DFT results

Compound; Symmetry; Theory; V/N [Å³/atom]
Ga₃AlSbAs₃; Pm; HSE; 24.4
La2SSe2; Immm; PET-MAD-S 1.6+D3(BJ) (machine-learned potential); 32.9